First-principles data

Task: estimate the r²SCAN result for an O atom (bonded to 1 In and 2 Ga at 1.82 to 2.09 Å) in a-InGaZnO$_4$ (cooling rate 270 K/ps) (quenched structure 6, no defects) (remark: such values missed their lab check; a learned potential made the glass).
Answer: C_Q (e²qQ/h) of ¹⁷O 5.27 MHz and EFG tensor asymmetry 0.70

Task: estimate the HSE06 on r²SCAN geometries result for an O atom (bonded to 4 In; 3.59 Å from the defect) at an O vacancy holding one H (charge -1; as H on metal; the missing O was bonded to 3 In; nearest metals In at 1.4 Å, In at 1.9 Å, In at 2.3 Å, In at 3.1 Å and In at 3.8 Å) in amorphous In2O3 (remark: such values missed their lab check; a learned potential made the glass; metals trap two of the electrons, and in HSE06 such forms are almost never as stable as charge +1).
Answer: C_Q (e²qQ/h) of ¹⁷O 2.58 MHz

Task: estimate the HSE06 on r²SCAN geometries result for an O atom (bonded to 2 In and 2 Ga; 3.97 Å from the defect) at interstitial H (charge -1; as H on metal; nearest metals Ga at 1.6 Å, Ga at 2.0 Å, Ga at 2.8 Å, In at 3.2 Å and In at 3.2 Å) in amorphous ternary oxide containing indium and gallium in a mole ratio of 1 to 1 (remark: such values missed their lab check; a learned potential made the glass; usually not the lowest form at this charge).
Answer: C_Q (e²qQ/h) of ¹⁷O 3.83 MHz